Computed values

When Y substituting for Ba (site 2 of 2) in 6H-BaFeO3 (space group P63/mmc) (1 in 6) is calculated with DFT-r2SCAN, the substitution energy is -1.64 eV.
When chromium substituting for phosphorus (Cr_P) in CuPN2 (space group I-42d, No. 122) (1 out of 8) is calculated with BLYP (remark: doubtful: it includes the strain energy of another functional's geometry), the substitution energy is -1.19 eV.